DFT results

Compound	Symmetry	Functional	States at the Fermi level [per eV per atom]
orthorhombic ScIr5	Cmmm, orthorhombic	r2SCAN	0.82
orthorhombic plutonium(III) selenide (Pu2Se3)	Pnma, orthorhombic	r2SCAN+rVV10	0.050